First-principles data

Task: estimate the r2SCAN + spin-orbit coupling result for CaBe2Ge2-type ThCo₂P₂.
Answer: thorium orbital moment m_orb for S ∥ c -0.017 μ_B and Th orbital moment for magnetization along the a axis -0.016 μ_B

Q: What does r2SCAN + spin-orbit coupling give for CrIrPt₂ (space group P4/mmm, No. 123)?
A: The iridium orbital moment m_orb for S ∥ c is 0.132 μ_B and the Ir orbital moment for magnetization along the a axis is 0.103 μ_B.

Task: estimate the r2SCAN + spin-orbit coupling result for CuMnOSe (space group P4/nmm, No. 129).
Answer: orbital moment μL of Mn with magnetisation parallel to [110] 0.014 μ_B, orbital moment μL of Cu with magnetisation parallel to [1 −1 0] 0.021 μ_B and orbital moment μL of Mn with magnetisation parallel to [1 −1 0] 0.012 μ_B

Task: estimate the r2SCAN + spin-orbit coupling result for V₃Mo₂Fe (space group P4/mmm, No. 123).
Answer: iron orbital moment m_orb for S ∥ c 0.046 μ_B and Fe orbital moment for magnetization along the a axis 0.050 μ_B